1. Cs4Sn3PbSb4 (space group P3m1), -2.4% biaxial (10-10) strain at constant perpendicular cell length: DFT (PBEsol) lowest optical phonon frequency at Γ (imaginary shown as negative) 28.23 cm-1
2. ordered Ta1.5Nb2.5Au (space group Amm2), under 4 GPa: DFT (PBEsol) lowest optical phonon frequency at Γ (imaginary shown as negative) 38.73 cm-1
3. Nb10CoRh (space group C2/m), +3% biaxial (100) strain at constant perpendicular cell length: DFT (PBEsol) lowest optical phonon frequency at Γ (imaginary shown as negative) -58.39 cm-1
4. CaRhCoP2 (space group I-4m2), +4.5% shear strain between [110] and [001]: r2SCAN meta-GGA lowest optical phonon frequency at Γ (imaginary shown as negative) 145.4 cm-1